Compound & Space group & Case & Functional & Result \\
\hline
Ga7P4As3 & R3 & - & r2SCAN+D4 & theoretical widest gap near the Fermi level 1.760 eV; theoretical gap between filled and empty levels 1.760 eV \\
Pt2TaSc & Amm2 & - & DFT-PBEsol & formation energy -0.87 eV per atom \\
SnFe3 & P63/mmc & Ge(Sn) defect, sublattice concentration 1/6 & MACE-MPA-0 (machine-learned potential) & substitution energy -0.36 eV \\
Ni2In-type NiMnGe (11-20) surface & - & thickness t = 8.2 Å & DFT (LDA) & magnetic moment 1.04 μB per atom \\